Q: What does EAM (force field) give for Ti$_{5}$Pt$_{3}$ (space group #115)?
A: The lowest optical-branch frequency at the BZ center (negative for an imaginary mode) is 60.21 cm-1.